Computed values

Mg diffusion along the Σ5 (210)[001] symmetric tilt grain boundary in bcc Mo
functional: DFT-r2SCAN
remark: this method missed its lab check
ΔE for moving the solute from its most stable bulk Mo site to the segregation site (negative = downhill): -0.64 eV

nitrogen diffusion along the CSL heterointerface of Mo(110) and Ta-terminated TaN(0001) in the WC structure, commensurate 15:14 interface supercell, rotated 0.4°, TaN strained 1.4%/-0.7%
functional: DFT-PBEsol
remark: the same calculation in r2SCAN missed its lab check; an idealized interface
ΔE for moving the solute from its most stable bulk Mo site to the segregation site (negative = downhill): -2.28 eV